Calculated properties

We ran DD-PBE0 on HSE06 geometries on substitutional As on the O site in wurtzite ZnO (P63mc, no. 186) (charge 0, spin 1/2, about Cs symmetry, nucleus: Zn with 3 O at 1.96 to 1.98 Å and 1 As at 2.35 Å, 2.35 Å from the atom with the most spin) (remark: the isotropic part lacks core polarization) and found that its a_iso(⁶⁷Zn) is 7.16 MHz and its ⁶⁷Zn dipolar hyperfine coupling T (A∥ = a_iso + 2T) is 4.55 MHz.
When substitutional Tc on the Ga site in InGaZnO4 (P2/m, no. 10) (Ga and Zn ordered in rows, charge +3, spin 1/2, about Cs symmetry, nucleus: Zn with 4 O at 1.91 to 2.07 Å, 3.34 Å from the atom with the most spin, mean of 2 alike) is calculated with r2SCAN on HSE06 geometries (remark: the isotropic part lacks core polarization), the a_iso(⁶⁷Zn) is 2.20 MHz and the ⁶⁷Zn dipolar hyperfine coupling T (A∥ = a_iso + 2T) is 0.12 MHz.